pristine GaN(10-10), band of the skeletal bend at N bonded to two C and Ga (mixed with the Ga-N stretch of N bonded to two C and Ga; skeletal bend at Ga bonded to four N; one mode per cell) at the reacting site after the step SiMe3(NMe2) → SiMe3* + NMe2*, cell area 1.0 nm² / DFT (PBEsol) (remark: the product may have lower forms) / harm. freq.: 334 cm-1
Q³ α-cristobalite SiO2(101) surface (4.9 SiOH nm⁻²), band of the Si-O stretch of O bonded to Hf and Si (mixed with the Hf-O stretch of O bonded to Hf and Si; one mode per cell) at the reacting site after the step Hf-O-H* + ZnEt2 → Hf-O-ZnEt* + C2H6 (earlier: HfCl4 binds at O-H and loses Cl as HCl, then H2O replaces the grafted group's Cl with OH, releasing HCl (three times)), cell area 1.6 nm² / r2SCAN+rVV10 (remark: such values missed their lab check in r2SCAN+rVV10; the product may have lower forms) / harm. freq.: 1042 cm-1 / harmonic frequency of the deuterated isotopologue (D replacing H): 1038 cm-1
hydroxylated monoclinic HfO2(-111) slab carrying 2.3 bridging and 2.3 terminal OH groups per square nanometer, band of the bend of OH bonded to two Hf (the highest in wavenumber of 3 such; one mode per cell) at the reacting site after the step O-H* + HfCl4 → O-HfCl3* + HCl, cell area 1.3 nm² / r2SCAN+rVV10 (remark: such values missed their lab check in r2SCAN+rVV10; the product may have lower forms) / harm. freq.: 1093 cm-1 / harmonic frequency of the deuterated isotopologue (D replacing H): 792 cm-1
zinc-blende GaP (F-43m, No. 216), vacancy–Si defect pair (V_Ga–Si_Ga), charge 0, Cs symmetry, local vibrational mode: the 2nd highest of 4 / r2SCAN meta-GGA (remark: the ground state's spin is unsure; a nearby empty level may soften the modes too much) / harm. freq.: 443 cm-1 / harmonic wavenumber for a supercell of 64 lattice sites with single-k-point sampling: 436 cm-1 / harmonic wavenumber for ²⁸Si → ³⁰Si isotopic substitution at the Si atom of the defect: 435 cm-1
ZB InP, H–N defect pair (H_i–N_P), charge 0, C3v symmetry, local vibrational mode: the highest of 4, mainly a stretch of N-H / HSE06 at r2SCAN's lattice / harmonic wavenumber for a supercell of 64 lattice sites with single-k-point sampling: 3179 cm-1
2×1-reconstructed (100) face of silicon with one hydrogen atom chemisorbed on every dimer atom, band of the Si-H stretch of SiH bonded to three Si (the lower in wavenumber of 2 such; one mode per cell) at the reacting site after the step Si-H* + Hf(NEt2)4 → Si-Hf(NEt2)3* + HNEt2, cell area 1.2 nm² / r2SCAN+rVV10 (remark: the product may have lower forms) / harm. freq.: 2139 cm-1 / anharmonic vibrational frequency in the Morse approximation: 2060 cm-1 / harmonic frequency of the deuterated isotopologue (D replacing H): 1538 cm-1
Ir(111), with a quarter layer of O in fcc hollows (2×2), band of the bend of CH bonded to two C and Ru (mixed with the skeletal bend at CH bonded to two C and Ru; the 6th highest in wavenumber of 6 such; 5 modes per cell) at the reacting site after the step RuCp2 → Ru(C5H5)* + C5H5*, 1.0 nm² cell / rev-vdW-DF2 (remark: such values missed their lab check in r2SCAN+rVV10; the product may have lower forms) / ω_harm (intensity-weighted mean): 790 cm-1
Cu(100) (clean), band of the Mo-O stretch of O bonded to two Cu and Mo (one mode per cell) at the reacting site after the step MoO2Cl2 → MoO2Cl* + Cl*, cell area 1.0 nm² / rev-vdW-DF2 (remark: such values missed their lab check in r2SCAN+rVV10; the product may have lower forms) / harm. freq.: 732 cm-1
β-Si3N4(0001) with 6.0 NH2 and 6.0 NH per nm², band of the antisymmetric Si-N stretch of N bonded to Hf and three Si (mixed with the Si-N stretch of NH bonded to Hf and Si; the lower in wavenumber of 2 such; one mode per cell) at the reacting site after the step N-Hf(NH2)(NMe2)2* + NH3 → N-Hf(NH2)2(NMe2)* + HNMe2 (earlier: Hf(NMe2)4 binds at N-H and loses NMe2 as HNMe2, then NH3 replaces the grafted group's NMe2 with NH2, releasing HNMe2), 1.5 nm² cell / DFT (PBEsol) (remark: such values missed their lab check in r2SCAN+rVV10; another conformer than in r2SCAN+rVV10; the product may have lower forms) / harm. freq.: 863 cm-1
4H-SiC (P6_3mc, No. 186), vanadium-on-Si substitution paired with a P-on-Si substitution, 4H polytype, charge 0, C1 symmetry, local vibrational mode: the only one, mostly of atoms other than the defect's P, in a phonon gap / PBEsol at r2SCAN's lattice (remark: its lab check passed, but had no case like this) / harm. freq.: 656 cm-1
hexagonal La2O3 (P-3m1, No. 164), N–Hf defect pair (N_O–Hf_La), charge -2, at a 4-fold site of O, C1 but nearly Cs symmetry, local vibrational mode: the highest of 2, mainly a stretch of Hf-N / r2SCAN meta-GGA (remark: its lab check passed, but had no case like this) / harm. freq.: 699 cm-1 / harmonic vibrational frequency with the defect's ¹⁴N replaced by ¹⁵N: 683 cm-1
Ru(0001) (clean), band of the umbrella of CH3 bonded to N (mixed with the antisymmetric deformation of CH3 bonded to Si; 2 modes per cell) at the reacting site after the step SiMe3* → SiMe2* + Me* (earlier: SiMe3(NMe2) dissociates at its bond to NMe2), cell area 1.0 nm² / rev-vdW-DF2 (remark: such values missed their lab check in r2SCAN+rVV10; the product may have lower forms) / ω_harm (intensity-weighted mean): 1399 cm-1
Mo(110) (clean), band of the up-and-down vibration of H bonded to three Mo (mixed with the in-plane vibration of H bonded to three Mo; one mode per cell) at the reacting site before the step OMe* + H* → MeOH (earlier: MeOH dissociates at a bond to H), cell area 1.1 nm² / rev-vdW-DF2 (remark: such values missed their lab check in r2SCAN+rVV10) / harm. freq.: 1128 cm-1
rutile GeO2 (P4_2/mnm, No. 136), H–N defect pair (H_i–N_O), charge 0, Cs symmetry, local vibrational mode: the 2nd highest of 3, a bend or wag of H across its bond to N / HSE06 at r2SCAN's lattice / harm. freq.: 1344 cm-1
bare TiN(100), band of the antisymmetric Si-C stretch of CH3 bonded to Si (mixed with the rock of CH3 bonded to Si; N-Si stretch of Si bonded to three C and N; the higher in wavenumber of 2 such; one mode per cell) at the reacting site after the step SiMe3Cl → SiMe3* + Cl*, 1.2 nm² cell / rev-vdW-DF2 (remark: such values missed their lab check in r2SCAN+rVV10; the product may have lower forms) / harm. freq.: 710 cm-1
bare C-type (bixbyite) In2O3(111), band of the Hf-Cl stretch of Cl bonded to Hf (mixed with the In-O stretch of O bonded to Hf and two In; the higher in wavenumber of 2 such; one mode per cell) at the reacting site after the step HfCl4 → HfCl3* + Cl*, cell area 1.8 nm² / rev-vdW-DF2 (remark: such values missed their lab check in r2SCAN+rVV10; the product may have lower forms) / harm. freq.: 374 cm-1
(2×1)-reconstructed Ge(100) surface with each dimer capped by one SH and one H and all SH on the same side of the row, band of the rock of CH3 bonded to Si (the highest in wavenumber of 3 such; 3 modes per cell) at the reacting site after the step S-H* + SiMe3(NMe2) → S-SiMe3* + HNMe2, cell area 1.3 nm² / DFT (PBEsol) (remark: the product may have lower forms) / ω_harm (intensity-weighted mean): 823 cm-1
α-SnO (P4/nmm), In on Sn's site next to N on O's site, charge -1, Cs symmetry, local vibrational mode: the highest of 2 / r2SCAN meta-GGA (remark: its lab check passed, but had no case like this) / harm. freq.: 580 cm-1 / harmonic vibrational frequency with the defect's ¹⁴N replaced by ¹⁵N: 566 cm-1
amorphous InGaZnO4 with 6.9 OH per nm², band of the O-H stretch of weakly hydrogen-bonded OH bonded to Ga and In (one mode per cell) at the reacting site after the step O-H* + O-Si(SiCl3)Cl2* → (O)2Si(SiCl3)Cl* + HCl (earlier: Si2Cl6 binds at O-H and loses Cl as HCl; SiCl3 = trichlorosilyl), 1.2 nm² cell / rev-vdW-DF2 (remark: such values missed their lab check in r2SCAN+rVV10; one small patch, and a learned potential made the glass; the product may have lower forms) / harm. freq.: 3577 cm-1
bixbyite Y2O3, vacancy–Si defect pair (V_O–Si_Y), charge +3, C1 symmetry, local vibrational mode: the 2nd highest of 4 / r2SCAN meta-GGA (remark: its lab check passed, but had no case like this) / harm. freq.: 803 cm-1 / harmonic wavenumber for ²⁸Si → ³⁰Si isotopic substitution at the Si atom of the defect: 792 cm-1
zinc-blende GaAs, H–vacancy defect pair (H_i–V_As), charge +2, C3v symmetry, local vibrational mode: the 2nd highest of 2, a bend or wag of H across its bond to Ga, 2-fold degenerate / RPBE at r2SCAN's lattice / harmonic wavenumber for a supercell of 64 lattice sites with single-k-point sampling: 456 cm-1